{"formula": "Ag₂PbO₂", "sg": "C2/c, no. 15", "case": "temperature: 300", "xc": "Boltzmann equation in PET-MAD, on a structure that the potential relaxed and DFT didn't", "relative coherence contribution to the lattice thermal conductivity at room temperature (BTE, machine-learned potential) [%]": 6, "relative weight of the four-phonon channel in the scattering of phonons that carry heat, from MLIP-based Boltzmann transport at room temperature [%]": 18, "thermal-conductivity-weighted median phonon mean free path at room temperature from the BTE with a machine-learning interatomic potential [nm]": 15.9}
{"formula": "RbYAs₄O₁₂", "sg": "P3̄1m, no. 162", "case": "temperature: 300", "xc": "Boltzmann equation in PET-MAD, on a structure that the potential relaxed and DFT didn't", "relative coherence contribution to the lattice thermal conductivity at room temperature (BTE, machine-learned potential) [%]": 5, "relative weight of the four-phonon channel in the scattering of phonons that carry heat, from MLIP-based Boltzmann transport at room temperature [%]": 3, "thermal-conductivity-weighted median phonon mean free path at room temperature from the BTE with a machine-learning interatomic potential [nm]": 18.2}
{"formula": "Bi₂MgPtO₆", "sg": "P2₁/c, no. 14", "case": "temperature: 300", "xc": "Boltzmann equation in PET-MAD, on a structure that the potential relaxed and DFT didn't", "relative coherence contribution to the lattice thermal conductivity at room temperature (BTE, machine-learned potential) [%]": 13, "relative weight of the four-phonon channel in the scattering of phonons that carry heat, from MLIP-based Boltzmann transport at room temperature [%]": 5, "thermal-conductivity-weighted median phonon mean free path at room temperature from the BTE with a machine-learning interatomic potential [nm]": 38.9}
{"formula": "defect chalcopyrite HgGa₂S₄", "case": "temperature: 300", "xc": "Boltzmann equation in PET-MAD, on a structure that the potential relaxed and DFT didn't", "relative coherence contribution to the lattice thermal conductivity at room temperature (BTE, machine-learned potential) [%]": 3, "relative weight of the four-phonon channel in the scattering of phonons that carry heat, from MLIP-based Boltzmann transport at room temperature [%]": 13, "thermal-conductivity-weighted median phonon mean free path at room temperature from the BTE with a machine-learning interatomic potential [nm]": 77.6}
{"formula": "KSrBiO₃", "sg": "P3̄, no. 147", "case": "temperature: 300", "xc": "Boltzmann equation in PET-MAD, on a structure that the potential relaxed and DFT didn't", "relative coherence contribution to the lattice thermal conductivity at room temperature (BTE, machine-learned potential) [%]": 26, "relative weight of the four-phonon channel in the scattering of phonons that carry heat, from MLIP-based Boltzmann transport at room temperature [%]": 17, "thermal-conductivity-weighted median phonon mean free path at room temperature from the BTE with a machine-learning interatomic potential [nm]": 6.2}
{"formula": "YCuTe2", "sg": "P3m1", "case": "temperature: 300", "xc": "Boltzmann equation in PET-MAD, on a structure that the potential relaxed and DFT didn't", "relative coherence contribution to the lattice thermal conductivity at room temperature (BTE, machine-learned potential) [%]": 2, "relative weight of the four-phonon channel in the scattering of phonons that carry heat, from MLIP-based Boltzmann transport at room temperature [%]": 11, "thermal-conductivity-weighted median phonon mean free path at room temperature from the BTE with a machine-learning interatomic potential [nm]": 48.4}
{"formula": "CaIBr", "sg": "P21/c", "case": "temperature: 300", "xc": "Boltzmann equation in PET-MAD, on a structure that the potential relaxed and DFT didn't", "relative coherence contribution to the lattice thermal conductivity at room temperature (BTE, machine-learned potential) [%]": 18, "relative weight of the four-phonon channel in the scattering of phonons that carry heat, from MLIP-based Boltzmann transport at room temperature [%]": 7, "thermal-conductivity-weighted median phonon mean free path at room temperature from the BTE with a machine-learning interatomic potential [nm]": 12.7}
{"formula": "Cs₂NbAsO₂", "sg": "Cmc2₁, no. 36", "case": "temperature: 300", "xc": "Boltzmann equation in PET-MAD, on a structure that the potential relaxed and DFT didn't", "relative coherence contribution to the lattice thermal conductivity at room temperature (BTE, machine-learned potential) [%]": 29, "relative weight of the four-phonon channel in the scattering of phonons that carry heat, from MLIP-based Boltzmann transport at room temperature [%]": 26, "thermal-conductivity-weighted median phonon mean free path at room temperature from the BTE with a machine-learning interatomic potential [nm]": 3.3}
{"formula": "La₄OsI₄", "sg": "C2/c, no. 15", "case": "temperature: 300", "xc": "Boltzmann equation in PET-MAD, on a structure that the potential relaxed and DFT didn't", "relative coherence contribution to the lattice thermal conductivity at room temperature (BTE, machine-learned potential) [%]": 42, "relative weight of the four-phonon channel in the scattering of phonons that carry heat, from MLIP-based Boltzmann transport at room temperature [%]": 6, "thermal-conductivity-weighted median phonon mean free path at room temperature from the BTE with a machine-learning interatomic potential [nm]": 3.8}
{"formula": "Ag2ZnSiO4", "sg": "P2/c", "case": "temperature: 300", "xc": "Boltzmann equation in PET-MAD, on a structure that the potential relaxed and DFT didn't", "relative coherence contribution to the lattice thermal conductivity at room temperature (BTE, machine-learned potential) [%]": 5, "relative weight of the four-phonon channel in the scattering of phonons that carry heat, from MLIP-based Boltzmann transport at room temperature [%]": 17, "thermal-conductivity-weighted median phonon mean free path at room temperature from the BTE with a machine-learning interatomic potential [nm]": 16.9}
{"formula": "Cu₂HgSn₃S₈", "sg": "R3̄m, no. 166", "case": "temperature: 300", "xc": "Boltzmann equation in PET-MAD, on a structure that the potential relaxed and DFT didn't", "relative coherence contribution to the lattice thermal conductivity at room temperature (BTE, machine-learned potential) [%]": 13, "relative weight of the four-phonon channel in the scattering of phonons that carry heat, from MLIP-based Boltzmann transport at room temperature [%]": 12, "thermal-conductivity-weighted median phonon mean free path at room temperature from the BTE with a machine-learning interatomic potential [nm]": 9.8}
{"formula": "AgCu₂AsSe₄", "sg": "Pmn2₁, no. 31", "case": "temperature: 300", "xc": "Boltzmann equation in PET-MAD, on a structure that the potential relaxed and DFT didn't", "relative coherence contribution to the lattice thermal conductivity at room temperature (BTE, machine-learned potential) [%]": 11, "relative weight of the four-phonon channel in the scattering of phonons that carry heat, from MLIP-based Boltzmann transport at room temperature [%]": 17, "thermal-conductivity-weighted median phonon mean free path at room temperature from the BTE with a machine-learning interatomic potential [nm]": 33.3}
{"formula": "K₂SiP₂", "sg": "Ibam, no. 72", "case": "temperature: 300", "xc": "Boltzmann equation in PET-MAD, on a structure that the potential relaxed and DFT didn't", "relative coherence contribution to the lattice thermal conductivity at room temperature (BTE, machine-learned potential) [%]": 6, "relative weight of the four-phonon channel in the scattering of phonons that carry heat, from MLIP-based Boltzmann transport at room temperature [%]": 11, "thermal-conductivity-weighted median phonon mean free path at room temperature from the BTE with a machine-learning interatomic potential [nm]": 8.6}
{"formula": "CeOs₄As₁₂", "sg": "Im3̄, no. 204", "case": "temperature: 300", "xc": "Boltzmann equation in PET-OMat, on a structure that the potential relaxed and DFT didn't", "relative coherence contribution to the lattice thermal conductivity at room temperature (BTE, machine-learned potential) [%]": 3, "relative weight of the four-phonon channel in the scattering of phonons that carry heat, from MLIP-based Boltzmann transport at room temperature [%]": 11, "thermal-conductivity-weighted median phonon mean free path at room temperature from the BTE with a machine-learning interatomic potential [nm]": 33.7}
{"formula": "K₄PtS₂", "sg": "R3̄m, no. 166", "case": "temperature: 300", "xc": "Boltzmann equation in PET-MAD, on a structure that the potential relaxed and DFT didn't", "relative coherence contribution to the lattice thermal conductivity at room temperature (BTE, machine-learned potential) [%]": 8, "relative weight of the four-phonon channel in the scattering of phonons that carry heat, from MLIP-based Boltzmann transport at room temperature [%]": 8, "thermal-conductivity-weighted median phonon mean free path at room temperature from the BTE with a machine-learning interatomic potential [nm]": 22.4}
{"formula": "LiNbO3-type MgTiO3", "sg": "R3c", "case": "temperature: 300", "xc": "Boltzmann equation in PET-MAD, on a structure that the potential relaxed and DFT didn't", "relative coherence contribution to the lattice thermal conductivity at room temperature (BTE, machine-learned potential) [%]": 5, "relative weight of the four-phonon channel in the scattering of phonons that carry heat, from MLIP-based Boltzmann transport at room temperature [%]": 4, "thermal-conductivity-weighted median phonon mean free path at room temperature from the BTE with a machine-learning interatomic potential [nm]": 25.7}